Computed values

Task: estimate the r²SCAN+rVV10 result for AlMe2Cl adsorbed on bare monoclinic HfO2(001) (intact molecule, surface coverage 0.95 nm^-2) (remark: the surface is metastable, as it has a lower form; a bond of the surface opens).
Answer: minimum Cl-Hf distance between adsorbate Cl and surface Hf 2.46 Å, minimum Al-O distance between adsorbate Al and surface O 1.79 Å, maximum change in Al–Cl bond length upon adsorption 0.320 Å and maximum change in Al–C bond length upon adsorption 0.016 Å

Task: estimate the scalar-relativistic r²SCAN result for the Fe + Ba system (two neutral atoms in free space) (lowest-energy electronic solution found, classical scattering integral over the repulsive part of the pair potential, Ba impact on Fe at rest, energy as E_lab) (remark: not checked against measurements).
Answer: S_n(E = 346 eV) 589 eV Å², S_n(E = 1038 eV) 1150 eV Å², S_n(E = 3459 eV) 2160 eV Å² and S_n(E = 10377 eV) 3430 eV Å²

Task: estimate the ωB97M-V//ωB97X-D3(BJ) result for the gas-phase dissociation Te(OMe)⁺ → Te⁺ + OCH3 (remark: not checked against measurements).
Answer: dissociation energy (T = 0 K) 2.71 eV

Task: estimate the r2SCAN result for an O atom (bonded to 4 In; 4.00 Å from the defect) at an O vacancy (charge 0; the missing O was bonded to 1 In and 2 Ga; nearest metals Ga at 1.5 Å, In at 1.9 Å, Ga at 2.4 Å, Ga at 2.7 Å and Ga at 3.5 Å) in amorphous In-Ga oxide (In:Ga = 3:1) (remark: such values missed their lab check; a learned potential made the glass; the sign means little, as η is near 1).
Answer: nuclear quadrupole coupling constant C_Q of ¹⁷O -1.52 MHz and asymmetry η_Q of the quadrupole coupling tensor 0.93

Task: estimate the r²SCAN+rVV10 result for the band of the rock of CH3 bonded to N (mixed with the antisymmetric N-C stretch of CH3 bonded to N; the 4th highest in wavenumber of 4 such; one mode per cell) at the reacting site after the step O-H* + O-Hf(C5H5)(NMe2)2* → (O)2Hf(C5H5)(NMe2)* + HNMe2 (earlier: HfCp(NMe2)3 binds at O-H and loses NMe2 as HNMe2) on amorphous SiO2 with 4.1 OH/nm² (cell area 1.5 nm²) (remark: not checked against measurements; one small patch, and a learned potential made the glass; the product may have lower forms).
Answer: I_IR per cell (E ⊥ surface) 0.4 km/mol

Q: What does HSE06 give for a regular Si–O bond near the a-SiO2/a-InGaZnO4 interface (model 2) (2.1 Å into the amorphous SiO2 from interface 1, total charge 0, reaction: Si-O + NH3 → Si-NH2 + H-O) (remark: one path at one site in one model; may include a change elsewhere in the stack; not checked against measurements)?
A: The forward barrier height is 1.86 eV, the barrier height for the reverse reaction is 1.24 eV and the ΔE_rxn is 0.62 eV.

Task: estimate the r2SCAN result for an O atom (bonded to 1 In and 3 Zn; 2.77 Å from the defect) at an O vacancy (charge +2; the missing O was bonded to 4 In; nearest metals In at 2.1 Å, In at 2.3 Å, In at 2.6 Å, In at 2.7 Å and Zn at 3.0 Å) in amorphous In-Zn oxide (In:Zn = 1:1) (remark: not checked against measurements; a learned potential made the glass; includes a lasting rearrangement of the glass; without the cell's charged background, about 0.2 eV higher per unit of positive charge; with the core hole its sign may differ).
Answer: initial-state chemical shift of the O 1s binding energy from its mean in the defect-free film 0.38 eV and defect-induced initial-state shift in the O 1s binding energy of the same atom 0.26 eV

Q: What does transition-state theory on r²SCAN+rVV10 give for one Ne atom in amorphous organosilicate dielectric (SiCOH) with a CH2 bridge fraction of 0.25 (model composition Si32C16O48H32) (site: bottleneck of one cell, ring atoms: 9 Si, 3 C, 6 O, center to nearest atom of undisturbed glass: 1 Å, closest contact: Ne–H 2.08 Å) (remark: not checked against measurements; the glass is a bond-switching model; uncertain by an order of magnitude or more; a real film may be far more permeable)?
A: The log₁₀ gas permeability in mol·m/(m²·s·Pa), that cell, dilute limit, 25 °C is -21.4, the log₁₀ gas permeability in mol·m/(m²·s·Pa), that cell, dilute limit, 200 °C is -18.6 and the log₁₀ gas permeability in mol·m/(m²·s·Pa), that cell, dilute limit, 400 °C is -17.1.

Task: estimate the r²SCAN+rVV10 result for FNO on hydroxylated α-Al2O3(0001) with 15.3 bridging OH per nm² (intact molecule, surface coverage 0.73 nm^-2).
Answer: min. d(H···F), H-bond with surface O-H as the donor 1.80 Å, maximum change in F–N bond length upon adsorption 0.203 Å and maximum change in N–O bond length upon adsorption -0.013 Å

Q: What does r²SCAN with semicore states give for a Ga atom (bonded to 5 O at 1.83 to 2.08 Å) in non-crystalline In-Ga oxide of metal composition In:Ga = 1:1 (non-defective cell, melt-quench realization 3) (remark: such values missed their lab check; a learned potential made the glass)?
A: The quadrupole interaction constant C_Q of the ⁷¹Ga nucleus is -25.7 MHz.

Task: estimate the r2SCAN result for a Ga atom (bonded to 4 O; 3.54 Å from the defect) at an O vacancy holding one H (charge +1; as H on metal; the missing O was bonded to 1 In, 2 Ga and 1 Zn; nearest metals Zn at 2.0 Å, Ga at 2.2 Å, In at 2.3 Å, Zn at 3.3 Å and Ga at 3.4 Å) in non-crystalline InGaZnO4 (remark: not checked against measurements; a learned potential made the glass; includes a lasting rearrangement of the glass; without the cell's charged background, about 0.2 eV higher per unit of positive charge; with the core hole its sign may differ).
Answer: initial-state chemical shift of the Ga 1s binding energy from its mean in the defect-free film -0.21 eV and defect-induced initial-state shift in the Ga 1s binding energy of the same atom -0.07 eV

Q: What does rev-vdW-DF2//r²SCAN+rVV10 give for the reaction C5H7O2* + H2 → Hacac + H* at a full inhibitor layer of acetylacetone (enol) (bound by Hacac + NH2* → C5H7O2* + NH3; 3.4 per nm²) on a-Si3N4 with 4.3 NH2/nm² and 4.3 NH/nm² (1.16 nm² supercell) (remark: r2SCAN+rVV10 missed its lab check on layers' densities and losses; its edge-sharing tetrahedra may be unusually reactive; one patch of a glass that a learned potential made; the slab has a lower form)?
A: The E(adsorbed products) − E(separated reactants) is 0.13 eV, the reaction energy from the separated reactants to the separated products is 0.73 eV and the ΔE_des (gaseous product) is 0.61 eV.